crystal & method & remark & result \\
\hline
orthorhombic SrHfO3(010)/cubic CoAl2O4(100) interface & r2SCAN+rVV10 & - & ideal work of separation (W_sep) 2.46 J/m²; shortest film–substrate distance 1.80 Å; dipole potential step across the interface -2.02 eV \\
tetragonal Ir3Si(001)/cubic Cu(100) interface & r2SCAN+rVV10 & - & ideal work of separation (W_sep) 4.71 J/m²; shortest film–substrate distance 2.51 Å; work function of Ir3Si minus that of Cu 0.872 eV \\
hexagonal Y5Ge3(10-10) contact to orthorhombic LaAsTe(101) & r2SCAN+rVV10 with HSE06 band edges & this method failed a lab check: a barrier's change between two metals on one substrate & n-SBH 0.108 eV; p-SBH 0.347 eV \\
orthorhombic K2S3(100)/cubic GeTe(110) interface, lattice match 2 & r2SCAN+rVV10 & - & ideal work of separation (W_sep) 0.484 J/m²; shortest film–substrate distance 2.54 Å; dipole potential step across the interface -0.956 eV \\